Simulation summary

| compound | space group | system | theory | result |
|---|---|---|---|---|
| Sr$_2$RhIrZn$_6$ | R$\bar{3}$m | 193Ir Mössbauer parameters | r2SCAN | iridium quadrupole splitting Δ -0.24 mm/s; electric field gradient V$_{zz}$ at Ir -1.58 ×10²¹ V/m²; electric field gradient asymmetry η at the iridium nucleus 0.00 |
| Pt$_2$AuZn$_6$ | Immm | 197Au Mössbauer parameters | r2SCAN | gold quadrupole splitting Δ 1.46 mm/s; electric field gradient V$_{zz}$ at Au 13.8 ×10²¹ V/m²; electric field gradient asymmetry η at the gold nucleus 0.03 |
| Ca$_3$Au$_2$In | P4/mmm | 197Au Mössbauer parameters | r2SCAN | gold quadrupole splitting Δ -0.02 mm/s |
| RhAu$_6$Zn$_{12}$ | R$\bar{3}$m | 197Au Mössbauer parameters | r2SCAN | gold quadrupole splitting Δ -2.51 mm/s; electric field gradient V$_{zz}$ at Au -22.5 ×10²¹ V/m²; electric field gradient asymmetry η at the gold nucleus 0.58 |
| Pt$_5$Cu$_6$Au | Cmmm | 197Au Mössbauer parameters | r2SCAN | gold quadrupole splitting Δ 1.27 mm/s; electric field gradient V$_{zz}$ at Au 11.9 ×10²¹ V/m²; electric field gradient asymmetry η at the gold nucleus 0.18 |
| LaNiIrSnP | P4/nmm | 193Ir Mössbauer parameters | r2SCAN | iridium quadrupole splitting Δ -2.55 mm/s; electric field gradient V$_{zz}$ at Ir -16.5 ×10²¹ V/m²; electric field gradient asymmetry η at the iridium nucleus 0.00 |
| PtAuZn$_4$ | C2/m | 197Au Mössbauer parameters | r2SCAN | gold quadrupole splitting Δ 1.60 mm/s; electric field gradient V$_{zz}$ at Au 15.1 ×10²¹ V/m²; electric field gradient asymmetry η at the gold nucleus 0.10 |
| Y3Pd8Au | R3m | 197Au Mössbauer spectrum | r2SCAN | gold quadrupole splitting Δ -0.24 mm/s; electric field gradient V$_{zz}$ at Au -2.28 ×10²¹ V/m²; electric field gradient asymmetry η at the gold nucleus 0.00 |
| Mg$_5$Au$_2$ | C2/c | 197Au Mössbauer parameters | r2SCAN | gold quadrupole splitting Δ -1.22 mm/s; electric field gradient V$_{zz}$ at Au -11.3 ×10²¹ V/m²; electric field gradient asymmetry η at the gold nucleus 0.37 |
| Ba$_4$Ag$_5$Au$_2$ | P2/m | 197Au Mössbauer parameters | r2SCAN | gold quadrupole splitting Δ 2.79 mm/s; electric field gradient V$_{zz}$ at Au 26.1 ×10²¹ V/m²; electric field gradient asymmetry η at the gold nucleus 0.20 |
| LuAu$_3$Al$_7$ | R$\bar{3}$c | 197Au Mössbauer parameters | r2SCAN | gold quadrupole splitting Δ -0.70 mm/s; electric field gradient V$_{zz}$ at Au -6.01 ×10²¹ V/m²; electric field gradient asymmetry η at the gold nucleus 0.78 |
| MnCuAu$_2$ | Fm$\bar{3}$m | 197Au Mössbauer parameters | r2SCAN | gold quadrupole splitting Δ -0.03 mm/s; electric field gradient V$_{zz}$ at Au -0.30 ×10²¹ V/m²; electric field gradient asymmetry η at the gold nucleus 0.00 |